Calculated properties

## gas-phase dissociative ionization e⁻ + GaH(OEt) → GaH + OEt⁺ (rearranged) + 2 e⁻
ωB97M-V//ωB97X-D3(BJ) results
remark: not checked against measurements
thermochemical threshold at 0 K: 8.47 eV

## gas-phase dissociative electron attachment e⁻ + 4-MeC6H4NH2 → C7H7 (SMILES Cc1cc[c]cc1) + NH2⁻, parent molecule: 4-methylaniline
B2GP-PLYP-D3(BJ)//ωB97X-D3(BJ) results
remark: not checked against measurements
thermochemical threshold at 0 K: 3.79 eV

## gas-phase dissociative electron attachment e⁻ + GaMe2(CF3) → GaMe(CF3) + CH3⁻
B2GP-PLYP-D3(BJ)//ωB97X-D3(BJ) results
remark: not checked against measurements
thermochemical threshold at 0 K: 3.28 eV

## gas-phase dissociative electron attachment e⁻ + tBuCOOH → (CH3)2CC(O)OH + CH3⁻, parent molecule: pivalic acid
r2SCAN-D4//ωB97X-D3(BJ) results
remark: not checked against measurements
thermochemical threshold at 0 K: 2.99 eV

## the gas-phase dissociative electron attachment e⁻ + HNsBu2 → CH3CH2CH(CH3)NH + CH3CHCH2CH3⁻, parent molecule: di-sec-butylamine
PBE0-D3(BJ)//ωB97X-D3(BJ) results
remark: not checked against measurements
thermochemical threshold at 0 K: 3.54 eV

## reaction RuCl(CO)(g) + e⁻ → Ru(CO)⁻(g) + Cl(g)
r2SCAN-D4//ωB97X-D3(BJ) results
remark: not checked against measurements; a ground state's spin is unsure
thermochemical threshold at 0 K: 2.41 eV

## gas-phase dissociative ionization e⁻ + SiH2(py) → SiH(py)⁺ + H + 2 e⁻, py: pyridine
CCSD(T)//ωB97X-D3(BJ) results
remark: not checked against measurements
thermochemical threshold at 0 K: 8.97 eV

## electron-impact fragmentation of BH2(AsH3) gas into the anion BH2⁻ and the cation AsH3⁺
PBE0-D3(BJ)//ωB97X-D3(BJ) results
remark: not checked against measurements; a ground state's spin is unsure; the neutral has a lower form
thermochemical threshold at 0 K: 10.54 eV

## reaction InCl(PH3)(g) + e⁻ → In(PH3)⁻(g) + Cl(g)
B2GP-PLYP-D3(BJ)//ωB97X-D3(BJ) results
remark: not checked against measurements
thermochemical threshold at 0 K: 4.20 eV

## the gas-phase dissociative ionization e⁻ + TaO(OH)2 → TaO(OH) + OH⁺ + 2 e⁻
ωB97M-V//ωB97X-D3(BJ) results
remark: not checked against measurements; spin-contaminated
thermochemical threshold at 0 K: 18.49 eV

## reaction CF3CHF(g) + e⁻ → CF3CH⁻(g) + F(g), parent molecule: 1,2,2,2-tetrafluoroethyl radical
r2SCAN-D4//ωB97X-D3(BJ) results
remark: not checked against measurements
thermochemical threshold at 0 K: 3.23 eV

## reaction CCl2(g) + e⁻ → CCl(g) + Cl⁻(g)
B2GP-PLYP-D3(BJ)//ωB97X-D3(BJ) results
remark: not checked against measurements
thermochemical threshold at 0 K: -0.30 eV

## gas-phase ion-pair formation e⁻ + dmap → (CH3)2NCH2CHCH3⁺ (rearranged) + O⁻ + e⁻, parent molecule: 1-dimethylamino-2-propoxyl radical
r2SCAN-D4//ωB97X-D3(BJ) results
remark: not checked against measurements
thermochemical threshold at 0 K: 7.68 eV

## gas-phase dissociative electron attachment e⁻ + Zn(CH2SiMe3)Cl → Zn(CH2SiMe3) + Cl⁻
r2SCAN-D4//ωB97X-D3(BJ) results
remark: not checked against measurements
thermochemical threshold at 0 K: 1.07 eV

## gas-phase dissociative ionization e⁻ + NsBu2 → CH3CH2CHNCH(CH3)CH2CH3⁺ + CH3 + 2 e⁻, parent molecule: di-sec-butylaminyl radical
PBE0-D3(BJ)//ωB97X-D3(BJ) results
remark: not checked against measurements
thermochemical threshold at 0 K: 9.05 eV

## the gas-phase dissociative ionization e⁻ + BMe2(OH) → BMe2 + OH⁺ + 2 e⁻
CCSD(T)//ωB97X-D3(BJ) results
remark: not checked against measurements
thermochemical threshold at 0 K: 19.32 eV

## gas-phase DI channel e⁻ + CHClI → 2e⁻ + CClI⁺ + H
r2SCAN-D4//ωB97X-D3(BJ) results
remark: not checked against measurements
thermochemical threshold at 0 K: 12.21 eV

## reaction RuF6(g) + e⁻ → RuF5(g) + F⁻(g)
ωB97M-V//ωB97X-D3(BJ) results
remark: not checked against measurements
thermochemical threshold at 0 K: -1.79 eV

## gas-phase dissociative electron attachment e⁻ + VO(OMe)2 → V(OMe)2⁻ + O
ωB97M-V//ωB97X-D3(BJ) results
remark: not checked against measurements; unsure, as CCSD(T) disagrees
thermochemical threshold at 0 K: 5.36 eV

## the gas-phase dissociative electron attachment e⁻ + GaFI2 → GaFI⁻ + I
PBE0-D3(BJ)//ωB97X-D3(BJ) results
remark: not checked against measurements
thermochemical threshold at 0 K: -0.16 eV

## the gas-phase dissociative ionization e⁻ + Ca(OH) → Ca⁺ + OH + 2 e⁻
CCSD(T)//ωB97X-D3(BJ) results
remark: not checked against measurements
thermochemical threshold at 0 K: 10.17 eV

## ionizing electron–W(CO)4(N2) collision producing W(CO)4 + N2⁺ + 2e in the gas phase
PBE0-D3(BJ)//ωB97X-D3(BJ) results
remark: not checked against measurements
thermochemical threshold at 0 K: 16.83 eV

## gas-phase dissociative ionization e⁻ + Si(OH)2(OEt)2 → Si(OH)2(OEt) + OEt⁺ (rearranged) + 2 e⁻
PBE0-D3(BJ)//ωB97X-D3(BJ) results
remark: not checked against measurements
thermochemical threshold at 0 K: 11.38 eV

## gas-phase dissociative ionization e⁻ + TeCl(OiPr) → Te(OiPr) + Cl⁺ + 2 e⁻
ωB97M-V//ωB97X-D3(BJ) results
remark: not checked against measurements
thermochemical threshold at 0 K: 15.70 eV

## the gas-phase dissociative ionization e⁻ + WOBr4 → WOBr3⁺ + Br + 2 e⁻
B2GP-PLYP-D3(BJ)//ωB97X-D3(BJ) results
remark: not checked against measurements
thermochemical threshold at 0 K: 9.86 eV

## gas-phase dissociative ionization e⁻ + SnCp(OH) → Sn(OH) + Cp⁺ + 2 e⁻
PBE0-D3(BJ)//ωB97X-D3(BJ) results
remark: not checked against measurements
thermochemical threshold at 0 K: 10.91 eV

## reaction C2F5I(g) + e⁻ → CF3CFI(g) + F⁻(g), parent molecule: pentafluoroiodoethane
ωB97M-V//ωB97X-D3(BJ) results
remark: not checked against measurements
thermochemical threshold at 0 K: 1.56 eV

## dissociative electron ionisation of an isolated HfCl molecule (products: Hf, Cl⁺, 2 e⁻)
B2GP-PLYP-D3(BJ)//ωB97X-D3(BJ) results
remark: not checked against measurements; spin-contaminated; an atom's spin-orbit lowering may be too small
thermochemical threshold at 0 K: 17.97 eV

## gas-phase dissociative ionization e⁻ + Zn(OH)(acac) → Zn(OH) + acac⁺ (rearranged) + 2 e⁻, acac: acetylacetonato
PBE0-D3(BJ)//ωB97X-D3(BJ) results
remark: not checked against measurements
thermochemical threshold at 0 K: 12.36 eV

## the gas-phase dissociative electron attachment e⁻ + AlH3(PMe3) → AlH3⁻ + PMe3
B2GP-PLYP-D3(BJ)//ωB97X-D3(BJ) results
remark: not checked against measurements
thermochemical threshold at 0 K: 0.86 eV

## gas-phase dissociative electron attachment e⁻ + InMe2F → InMe2⁻ + F
PBE0-D3(BJ)//ωB97X-D3(BJ) results
remark: not checked against measurements
thermochemical threshold at 0 K: 3.90 eV

## gas-phase dissociative ionization e⁻ + SiMe3(OMe) → SiMe2(OMe) + CH3⁺ + 2 e⁻
CCSD(T)//ωB97X-D3(BJ) results
remark: not checked against measurements
thermochemical threshold at 0 K: 13.79 eV